Cu2MoSe4 in P-42m, interstitial Mo by HSE06 -> (2+/1+) defect level above the top of the valence band 0.34 eV, (2+/1+) defect level below the bottom of the conduction band 1.01 eV, (1+/0) defect level above the top of the valence band 1.07 eV, (1+/0) defect level below the bottom of the conduction band 0.28 eV
Sc₂Ba₃O₅S in #123, migration of the Ba interstitial, ion charge: 2, path: the easiest that leads in all three directions by r²SCAN on a learned potential's paths -> migration energy for three-dimensional diffusion 2.70 eV
Ga₂SrSi₂O₈ feldspar, H in an interstitial position by r²SCAN with HSE06 band edges -> (1+/1-) defect level above the top of the valence band 4.00 eV, (1+/1-) defect level below the bottom of the conduction band 1.86 eV
Al₂Pd₃Mg in #123, (100)-oriented surface, terminated by half a layer of Pd over MgAl₂ by r2SCAN -> E_surf 1.79 J/m^2
Mg2GeO4 in Pnma, interstitial Mg by r²SCAN with HSE06 band edges (remark: further charges may be stable) -> zero-phonon line energy E_ZPL for capture of a hole by the defect with charge +1 4.42 eV, reorganisation energy λ for hole capture by a centre of charge +1 1.71 eV, peak emission energy E_em for hole capture at charge +1 (if radiative) 2.71 eV, full width at half maximum of the emission band at 300 K for hole capture at charge +1 0.85 eV
InLaBa₂Te₅ in #36, (010)-oriented surface, terminated by LaTe over Te, from the bulk band edges by r²SCAN+rVV10 -> ionization energy 4.97 eV
ordered Sb₂Se₂.₆₂₅S₀.₃₇₅ in #2, (001)-oriented surface, terminated by 4 Se over 4 Sb, from the bulk band edges by HSE06 -> conduction band minimum below the vacuum level 4.02 eV
Al₄PdLa in #63, (001)-oriented surface, terminated by half a layer of Al over Al and LaPdAl by r2SCAN -> azimuthally averaged tensile surface stress 0.8 N/m